Simulation summary

Mg2Ge3O8 [C2/m]; HSE06; calculated minimum direct band gap: 5.55 eV
CaCdGe [P-62m, no. 189]; rev-vdW-DF2; crystallographic density Dx: 5.46 g/cm3; decomposition energy (negative if stable): -54 meV/atom; Fermi-level density of states: 0.11 per eV per atom
Cu3MgO4 [P4_2/m, no. 84]; r2SCAN+U; cell volume per atom: 10.1 Å³/atom
LaMoO3 [Pnma, no. 62], temperature: 300, grain: 20; Boltzmann equation in r2SCAN+U (remark: without scattering by spins); directionally averaged κL at 300 K (BTE, r2SCAN+U): 5.28 W/mK; lowest directional κL at 300 K (r2SCAN+U, phonon BTE): 5.08 W/mK; r2SCAN+U Boltzmann-transport phonon thermal conductivity anisotropy factor (highest/lowest direction) at T = 300 K: 1.07; mean phonon thermal conductivity κph at 300 K and 20 nm grain size calculated using r2SCAN with a Hubbard U correction: 2.41 W/mK